Computed values

r2SCAN+rVV10 predicts that Fd3̄m silicon(100) with a Fm3̄m silver chloride (100) overlayer, coincidence cell 2 has a shortest distance across of 2.14 Å and an interface dipole of -0.0567 eV.
r2SCAN+rVV10 predicts that Ibam Ba₂ZnAs₂(010) with a P2₁/m molybdenum ditelluride (001) overlayer has a shortest distance across of 3.58 Å and an interface dipole of 2.01 eV.